{"compound": "BaAl12O19", "space_group": "P6_3mc", "method": "r2SCAN meta-GGA", "heat of formation [eV/atom]": -3.31}
{"compound": "Ti5ON4", "space_group": "Immm", "method": "r2SCAN meta-GGA", "hyperbolic bandwidth [eV]": 0.00, "C*": 17, "lightness in CIE L*a*b* colour space": 89, "a* (redness/greenness)": -1, "CIE b*": 17, "lowest of the three principal plasma energies [eV]": 6.67}
{"compound": "ErGaO3", "space_group": "P6_3cm", "method": "r2SCANh", "remark": "without LO-TO splitting", "top zone-centre optical mode [cm^-1]": 738}
{"compound": "zinc blende MgS", "method": "Boltzmann equation in r2SCAN+rVV10", "fractional contribution of intermode tunnelling to κph at T = 300 K from the phonon Boltzmann equation in r2SCAN [%]": 0.47, "lattice thermal conductivity anisotropy ratio κ_max/κ_min at 300 K (BTE, r2SCAN)": 1.00, "r2SCAN BTE phonon thermal conductivity κph in the direction of poorest heat conduction at 300 K [W/(m·K)]": 41.91, "average phonon linewidth-to-frequency ratio at 300 K from the Boltzmann transport equation with r2SCAN [%]": 0.66, "average κ_lat (r2SCAN+vdW, 300 K) [W/(m·K)]": 41.9}